Calculated properties

According to DFT-HSE06, Ba2Au in #227 has an electronic density of states near the Fermi level (within about 0.4 eV) of 0.703 states/eV per atom. At the DFT-HSE06 level, the (001) surface of BaCdO2 in Pnma (11.9 Å film) shows a calculated minimum vertical band gap of 2.743 eV.